First-principles data

tetragonal Mn2FeRh9 (space group P4/mmm, No. 123) by r²SCAN => states at the Fermi level 0.91 per eV per atom
rhombohedral LiMg4PdAu2 (space group R-3m, No. 166) by r²SCAN => states at the Fermi level 0.28 per eV per atom
triclinic C20H20F6O4PS8 (space group P-1, No. 2) by r2SCAN+rVV10 => states at the Fermi level 0.060 per eV per atom
trigonal NbMo3Mn8 (space group P3m1, No. 156) by r²SCAN => states at the Fermi level 0.53 per eV per atom
BiAm3O3 (space group C2/m) by r²SCAN => states at the Fermi level 0.62 per eV per atom
tetragonal Ba5Mg4Au4 (space group I4/m, No. 87) by r²SCAN => states at the Fermi level 0.74 per eV per atom
La4SiSbS2 (space group P2/m) by r2SCAN+rVV10 => states at the Fermi level 0.30 per eV per atom
monoclinic Ba2Pd2Sb (space group C2/c, No. 15) by r2SCAN+rVV10 => states at the Fermi level 0.53 per eV per atom
monoclinic Ni2Au3Zn4 (space group C2/m, No. 12) by r²SCAN => states at the Fermi level 0.32 per eV per atom
orthorhombic Nb2Cr4Si5 (space group Ibam, No. 72) by r²SCAN => states at the Fermi level 0.53 per eV per atom
monoclinic TaV5Ga6 (space group P2/m, No. 10) by r²SCAN => states at the Fermi level 0.49 per eV per atom
monoclinic IrCu2 (space group C2/m, No. 12) by r²SCAN => states at the Fermi level 0.52 per eV per atom
orthorhombic SrAl3 (space group Pmmn, No. 59) by r²SCAN => states at the Fermi level 0.34 per eV per atom
rhombohedral Ba2SrAs (space group R3m, No. 160) by r2SCAN+rVV10 => states at the Fermi level 0.37 per eV per atom
tetragonal Ca2NiIr3Sb4 (space group P-4m2, No. 115) by r²SCAN => states at the Fermi level 0.51 per eV per atom
rhombohedral Cs4Th3PuS8 (space group R-3m, No. 166) by r2SCAN+rVV10 => states at the Fermi level 0.44 per eV per atom
tetragonal Mg2AgGa9 (space group P4/mmm, No. 123) by r²SCAN => states at the Fermi level 0.29 per eV per atom
tetragonal ordered Rh2As0.5P0.5 (space group P4/mmm, No. 123) by r²SCAN => states at the Fermi level 0.32 per eV per atom
Nb4GaC3 (space group P63/mmc) by r²SCAN => states at the Fermi level 0.28 per eV per atom
trigonal SrCaZn2Si2 (space group P-3m1, No. 164) by r²SCAN => states at the Fermi level 0.16 per eV per atom
tetragonal Ti2CoNi9 (space group P4/mmm, No. 123) by r²SCAN => states at the Fermi level 0.77 per eV per atom
orthorhombic Sc4Bi3Te (space group Cmmm, No. 65) by r2SCAN+rVV10 => states at the Fermi level 0.31 per eV per atom
rhombohedral CaGa3(BO3)4 (space group R32, No. 155) by r²SCAN => states at the Fermi level 0.20 per eV per atom
Sc4GeBiSe2 (space group P2/m) by r²SCAN => states at the Fermi level 0.30 per eV per atom